Calculated properties

SiO2 over Si3N4, Si atom (bonded to 3 O at 1.65 to 1.70 Å and 1 Si at 2.36 Å; 1.3 Å from the defect's centre; 1.5 Å into the amorphous SiO2 from the interface) at an O vacancy (charge -2; 0.4 Å into the amorphous SiO2 from the interface) in a stack by HSE06 ΔSCF (remark: atoms' shifts narrowly missed their lab check; one small model of the interface; the carrier is trapped on other atoms nearby; the frozen core made Si's shifts 12% too large in test molecules; includes this model's interface dipole) → Si 2p core-level shift with respect to the mean binding energy in the interior of a-Si3N4 without the defect -0.58 eV
I loss from adsorbed AlI3 to give AlI2* and I* on the Al/Sc termination of Al3Sc(111) after preadsorption of 4.3 N(CH3)2/nm², 1.16 nm² cell by RPBE//rev-vdW-DF2 (remark: the layer rearranges into a higher form than its reference, and a lower one may exist; any barrier to entering the layer is left out) → energy of the activated complex relative to the reactant in the gas phase 1.45 eV
unsupported 5-cation-layer HfO2 (101) slab cleaved from the tetragonal P42/nmc phase, indexed on a 3.6 × 3.6 × 5.2 Å cell, with 4 H2O taken up on each face per 45 Å² cell by r²SCAN+rVV10 (remark: this method missed its lab check; the bare film is only metastable; it may have no barrier to the lower form; only metastable) → adsorption energy per H2O relative to the bare film (negative if favorable) -1.304 eV
aqueous SiF3-OSi(OH)3 + HF reaction (Si–O cleavage, SiO2 cluster model), 6 further explicit waters, etchant at 1 mol/L, associative path by PBE0-D3(BJ)/SMD//B3LYP-D4 (remark: this method missed its lab check) → ΔG‡ at 25 °C (maximum rise in G from the reactants or any prior minimum) 33.1 kJ/mol, log10 k (Eyring, per bond, k in s⁻¹, 25 °C, 1 M etchant) 7.0
GaN (gallium nitride), pair made of a substitutional B impurity at the Ga site and Be at an interstitial site, charge 0, C1 but nearly Cs symmetry, local vibrational mode: the 6th highest of 13, mostly of atoms other than the defect's B and Be by DFT-r2SCAN (remark: may lie within the host's longitudinal optical band) → change in harmonic wavenumber when the defect's boron-11 atom is replaced by boron-10 1.2 cm^-1
rutile germanium dioxide, substitutional Au impurity at the Ge site, in its lowest form at each charge by DFT-HSE06 (remark: the supercell may bias an open shell's anisotropy; not checked against measurements) → rate of change of the formation energy with equibiaxial tensile strain in (001), charge -1, Fermi level at the top of the valence band -184 meV/%, dE_f/dε (uniaxial stress ∥ [100], tensile ε > 0, q = -1, EF = E_VBM) -51 meV/%
H-terminated (111) face of diamond, one H on every top C atom, ordered monolayer of the alkene C12H7F17 (C-H* + R-CH=CH2 → C-CH2CH2R*, R = 1H,1H,2H,2H-perfluorodecyl), 2.61 molecules per nm², 1 per cell by r²SCAN+rVV10 on rev-vdW-DF2 geometries (remark: this kind of calculation missed its lab check; such changes were mostly too negative) → change in work function after coating, taken as the vacuum-level step with band bending neglected 0.33 eV
amorphous In-Ga-Zn-O (In:Ga:Zn = 1:1:2), O atom (bonded to 1 In and 3 Zn; 3.30 Å from the defect) at an O vacancy holding two H (charge +2; as one H on metal and a hydroxyl; the missing O was bonded to 2 In and 2 Zn; nearest metals Zn at 1.9 Å, In at 2.2 Å, In at 2.5 Å, Zn at 2.6 Å and Ga at 3.3 Å) by LAK on r²SCAN geometries (remark: such values missed their lab check; a learned potential made the glass) → C_Q(¹⁷O) 2.88 MHz
Al(N(CH3)2)Cl adsorbed on Al/Cu-terminated η2-CuAl(001) (axes b < c < a) by r²SCAN+rVV10//rev-vdW-DF2 (remark: the same calculation in rev-vdW-DF2 missed its lab check) → E_form (ref. Al(s), CH4(g), NH3(g), HCl(g), H2(g)) -1.23 eV
otherwise H-covered Si(001)-2×1, reaction Si(SiH3)4(g) → Si(SiH3)3* + SiH3* (dissociative adsorption) at neighbouring atoms of two dimers in one row (bare Si and bare Si), 2.36 nm² cell by r²SCAN+rVV10 (remark: this method missed its lab check on barriers; a lower path may exist) → surface reaction barrier from the adsorbed reactant, E_act 0.52 eV, ΔETS with reactants at infinite separation as reference -0.09 eV, reverse barrier 2.73 eV, overall energy barrier (largest rise from any state to a later one) 0.52 eV
4H-SiC [P63mc], Sc on Si's site next to a vacancy of C, 4H polytype, charge -1, on the C site with 4 Si at 1.88 to 1.90 Å and the Si site with 4 C at 1.88 to 1.89 Å, atom: Sc with 4 C at 2.15 to 2.90 Å and 1 Si at 2.70 Å, part of the defect by r²SCAN ΔSCF (remark: such values missed their lab check, which had only other elements; the ground state's spin is unsure) → Sc 2p core-level shift with respect to Sc_Si in the -1 charge state 0.05 eV, initial-state contribution to the Sc 2p core-level shift relative to substitutional Sc on the Si site in charge state -1 0.50 eV, final-state component of the Sc 2p CLS (vs. Sc_Si with q = -1) -0.45 eV
intact N site in the near-interface region of Si4O5N2 on Si(001), 0.1 Å into the amorphous Si4O5N2 from interface 2, total charge +1, reaction: H in a bond of the channel → H on the interface's N by r²SCAN + transition-state theory with a kT/h prefactor (remark: one path at one site in one model; the reactants have a lower arrangement; not checked against measurements) → log10 of the forward rate constant (s⁻¹) from the ZPE-corrected barrier at 125 °C -3.0, log10 of the forward rate constant (s⁻¹) from the ZPE-corrected barrier at 400 °C 3.7
nitrogen dangling bond (two silicon neighbors) with added fluorine close to the interface between Si3N4 and (001) silicon, 1.4 Å into the amorphous Si3N4 from interface 2 by DFT-r2SCAN (remark: one site in one model; the site was built around H, so may be tight; a lower structure may be missing; not checked against measurements) → Eb vs. free F atom (EF = EV of Si, positive if bound) 2.06 eV, F detachment energy to a free atom (electron chemical potential at Si midgap, positive if bound) 1.68 eV, F detachment energy to a free atom (electron chemical potential at the Si conduction band bottom, positive if bound) 1.30 eV
single adatom of Mo at a step of type A (square microfacet) on Al(111) by DFT-PBEsol (remark: the same calculation in r2SCAN+rVV10 missed its lab check on metal adatoms; a lower site may have been missed; the adatom is metastable, as it's lower once it enters or rearranges the surface) → E_ads at the step foot (vs. free atom, negative = bound) -5.300 eV
amorphous In-Zn oxide (In:Zn = 2:1), O atom (bonded to 4 In at 2.13 to 2.41 Å) (the higher in coupling of 2 such), defect-free, quenched sample 7 by HSE06 on r²SCAN geometries (remark: such values missed their lab check; a learned potential made the glass) → C_Q(¹⁷O) 1.99 MHz
Si-O bond breaking by F⁻(aq) in SiO2 modeled as a Si(OSiH3)2Cl-OSiH3 cluster, 3 further explicit waters, etchant at 1 mol/L, associative path by ωB97M-V/SMD//B3LYP-D4 (remark: this method missed its lab check; a lower path may exist) → ZPE correction to the activation free energy at 25 °C -3.6 kJ/mol, thermal enthalpy correction to ΔG‡ (excluding ZPE) at 25 °C -3.1 kJ/mol, −TΔS‡ at 25 °C 5.1 kJ/mol
the gas-phase ligand exchange Nb((CH3)3CN)(N(CH3)2)3 + Si2H6 → NbH((CH3)3CN)(N(CH3)2)2 + CH3N(CH3)SiH2SiH3 by PW6B95-D3(BJ)//ωB97X-D3(BJ) (remark: not checked against measurements) → 298 K reaction enthalpy 50.1 kJ/mol
Li/Ga co-doped zinc-blende ZnO (16.7% Li and 16.7% Ga, as fractions of cation sites), stress-free, one quasi-random Zn32Li8Ga8O48 cell by DFT-r2SCAN (remark: not checked against measurements) → cell parameter a 4.513 angstrom
α-cristobalite SiO2(101) surface with 4.9 single silanol groups per nm², band of the O-H stretch of weakly hydrogen-bonded OH bonded to Si (the higher in wavenumber of 2 such; 2 modes per cell) at the reacting site before the step O-SiMe3* + WF6 → O-WF5* + SiMe3F (earlier: SiMe3(NMe2) binds at O-H and loses NMe2 as HNMe2), 1.6 nm² cell by rev-vdW-DF2 (remark: not checked against measurements) → infrared intensity per cell for polarization perpendicular to the surface 1.0 km/mol
surface reaction NH3_ads → NH2_ads + H_ads on Mo(321) with 2.7 × 10¹⁴ cm⁻² of preadsorbed CH2CHCH2, 1.11 nm² cell by harmonic transition-state theory on r²SCAN+rVV10//rev-vdW-DF2 (remark: the same calculation in rev-vdW-DF2 missed its lab check on clean surfaces' barriers; any barrier to entering the layer is left out) → log10 of the reactive sticking probability at 300 °C, assuming no blocking by the layer -0.2
the reaction SiH3N(C(CH3)(NCH(CH3)2))(CH(CH3)2)* → iPr-amd* + SiH3* on Co/Si-terminated CoSi(100), iPr-amd: N,N'-diisopropylacetamidinate by RPBE//rev-vdW-DF2 (remark: a lower, chelated state may have been missed; a lower path, on which other bonds change too, may exist; it probably has a faster way to split) → intrinsic activation energy of the surface step, from the adsorbed reactant 1.79 eV
amorphous In-Ga-Zn-O (In:Ga:Zn = 3:2:1), O atom (bonded to 1 In and 2 Ga; 3.32 Å from the defect) at interstitial H (charge +1; as a hydroxyl; nearest metals Ga at 2.3 Å, Zn at 2.5 Å, Ga at 2.7 Å, In at 2.7 Å and Ga at 3.0 Å) by LAK on r²SCAN geometries (remark: such values missed their lab check; a learned potential made the glass) → C_Q(¹⁷O) 4.76 MHz
rutile tin dioxide [P42/mnm, tetragonal], pair made of a substitutional Al impurity at the Sn site and a substitutional Ga impurity at the Sn site, in its lowest form at each charge by DFT-r2SCAN (remark: the pair may not be bound; not checked against measurements) → lowest diagonal component of the elastic dipole tensor in its principal axes, for charge state -2 and a Fermi level at the valence band edge (positive if it swells the crystal) -20.8 eV, elastic dipole tensor, middle principal component, q = -2, EF at VBM, positive if the defect expands the lattice -12.8 eV, P1 in the -2 charge state for EF = Ev (elastic dipole principal values ordered P1 ≥ P2 ≥ P3, positive for dilatation of the crystal) -12.2 eV
CCHCCC on the Al/Ru-terminated (110) surface of RuAl by rev-vdW-DF2 → Bader charge on the adsorbate (net) -1.85 e, ΔWF on adsorption, 1.01 nm² per adsorbate -0.20 eV, highest-frequency harmonic mode of the adsorbate 3034 cm^-1